| crystal | space group | functional | result |
|---|---|---|---|
| Ca₂NiAl₃ | P6₃/mmc | r²SCAN | ⟨V_Bader⟩(Ca) 14.0 Å^3; ⟨V_Bader⟩(Ni) 24.4 Å^3; ⟨V_Bader⟩(Al) 21.3 Å^3 |
| BiInSn₂Br₈ | P1̄ | r2SCAN+rVV10 | ⟨V_Bader⟩(Bi) 22.3 Å^3; ⟨V_Bader⟩(In) 31.7 Å^3; ⟨V_Bader⟩(Sn) 25.5 Å^3; ⟨V_Bader⟩(Br) 39.2 Å^3 |
| Mn₂Co₄Ga₂C | I4/mmm | r²SCAN | ⟨V_Bader⟩(Mn) 10.3 Å^3; ⟨V_Bader⟩(Co) 11.7 Å^3; ⟨V_Bader⟩(Ga) 12.8 Å^3; ⟨V_Bader⟩(C) 8.3 Å^3 |
| C₁₄H₂₆N₂O₁₂Zn | P1̄ | r2SCAN+rVV10 | ⟨V_Bader⟩(N) 12.9 Å^3; ⟨V_Bader⟩(H) 3.4 Å^3; ⟨V_Bader⟩(Zn) 8.9 Å^3; ⟨V_Bader⟩(C) 9.4 Å^3; ⟨V_Bader⟩(O) 17.6 Å^3 |
| Ag₂Mg₂F₇ | Fd3̄m | r²SCAN | ⟨V_Bader⟩(Ag) 16.4 Å^3; ⟨V_Bader⟩(Mg) 4.4 Å^3; ⟨V_Bader⟩(F) 13.4 Å^3 |
| BiSc8S4 | I4/m | r²SCAN | ⟨V_Bader⟩(Bi) 43.6 Å^3; ⟨V_Bader⟩(Sc) 15.7 Å^3; ⟨V_Bader⟩(S) 25.5 Å^3 |
| C₉H₁₃ClCuN₂O₃ | P2₁ | r2SCAN+rVV10 | ⟨V_Bader⟩(N) 12.4 Å^3; ⟨V_Bader⟩(H) 5.1 Å^3; ⟨V_Bader⟩(Cu) 11.4 Å^3; ⟨V_Bader⟩(C) 9.1 Å^3; ⟨V_Bader⟩(O) 16.0 Å^3; ⟨V_Bader⟩(Cl) 31.9 Å^3 |
| C₁₁H₁₂F₆ | P1̄ | r2SCAN+rVV10 | ⟨V_Bader⟩(C) 8.3 Å^3; ⟨V_Bader⟩(H) 6.3 Å^3; ⟨V_Bader⟩(F) 15.0 Å^3 |
| Cs₂BaCu₂Cl₆ | C2/m | r2SCAN+rVV10 | ⟨V_Bader⟩(Cs) 40.2 Å^3; ⟨V_Bader⟩(Ba) 27.1 Å^3; ⟨V_Bader⟩(Cu) 15.7 Å^3; ⟨V_Bader⟩(Cl) 34.5 Å^3 |
| TiNi₁₂ | I4/mmm | r²SCAN | ⟨V_Bader⟩(Ti) 10.5 Å^3; ⟨V_Bader⟩(Ni) 11.3 Å^3 |
| Gd₂CuO₄ | Cmce | r²SCAN | ⟨V_Bader⟩(Gd) 14.1 Å^3; ⟨V_Bader⟩(Cu) 11.8 Å^3; ⟨V_Bader⟩(O) 12.6 Å^3 |
| FeIr3Al2 | P4/mmm | r²SCAN | ⟨V_Bader⟩(Fe) 9.3 Å^3; ⟨V_Bader⟩(Ir) 21.1 Å^3; ⟨V_Bader⟩(Al) 4.2 Å^3 |
| ordered W₀.₈₇₅Mo₀.₁₂₅ | R3̄m | r²SCAN | ⟨V_Bader⟩(W) 16.0 Å^3; ⟨V_Bader⟩(Mo) 14.8 Å^3 |
| MgSnSi2O6 | C2/c | r²SCAN | ⟨V_Bader⟩(Mg) 5.4 Å^3; ⟨V_Bader⟩(Sn) 21.5 Å^3; ⟨V_Bader⟩(Si) 2.8 Å^3; ⟨V_Bader⟩(O) 16.6 Å^3 |
| GaTeBr | Cmc21 | r2SCAN+rVV10 | ⟨V_Bader⟩(Ga) 16.6 Å^3; ⟨V_Bader⟩(Te) 38.6 Å^3; ⟨V_Bader⟩(Br) 37.4 Å^3 |
| ordered Ag₇Sn₀.₅Ge₀.₅ | Amm2 | r²SCAN | ⟨V_Bader⟩(Ag) 17.6 Å^3; ⟨V_Bader⟩(Sn) 19.7 Å^3; ⟨V_Bader⟩(Ge) 18.4 Å^3 |
| Th₆BCl₁₅ | Im3̄m | r2SCAN+rVV10 | ⟨V_Bader⟩(Th) 22.3 Å^3; ⟨V_Bader⟩(B) 20.4 Å^3; ⟨V_Bader⟩(Cl) 33.1 Å^3 |
| La₅BiSe₄ | Immm | r2SCAN+rVV10 | ⟨V_Bader⟩(La) 24.0 Å^3; ⟨V_Bader⟩(Bi) 42.6 Å^3; ⟨V_Bader⟩(Se) 33.8 Å^3 |
| PaRh2Pt | P4/mmm | r²SCAN | ⟨V_Bader⟩(Pa) 16.9 Å^3; ⟨V_Bader⟩(Rh) 15.9 Å^3; ⟨V_Bader⟩(Pt) 18.4 Å^3 |
| VNi14Ga | P4/mmm | r²SCAN | ⟨V_Bader⟩(V) 9.1 Å^3; ⟨V_Bader⟩(Ni) 10.9 Å^3; ⟨V_Bader⟩(Ga) 10.7 Å^3 |
| La₂NiRuB₂N₂ | P4̄m2 | r²SCAN | ⟨V_Bader⟩(La) 18.8 Å^3; ⟨V_Bader⟩(Ni) 12.1 Å^3; ⟨V_Bader⟩(Ru) 16.2 Å^3; ⟨V_Bader⟩(B) 6.3 Å^3; ⟨V_Bader⟩(N) 14.6 Å^3 |
| Ba₂AuP₃ | P2₁/c | r2SCAN+rVV10 | ⟨V_Bader⟩(Ba) 26.3 Å^3; ⟨V_Bader⟩(Au) 25.9 Å^3; ⟨V_Bader⟩(P) 25.0 Å^3 |
| Sr₂RhNbO₆ | Fm3̄m | r²SCAN | ⟨V_Bader⟩(Sr) 16.1 Å^3; ⟨V_Bader⟩(Rh) 11.0 Å^3; ⟨V_Bader⟩(Nb) 8.6 Å^3; ⟨V_Bader⟩(O) 12.3 Å^3 |
| Ni₆InAs | P4/mmm | r²SCAN | ⟨V_Bader⟩(Ni) 11.2 Å^3; ⟨V_Bader⟩(In) 14.0 Å^3; ⟨V_Bader⟩(As) 13.8 Å^3 |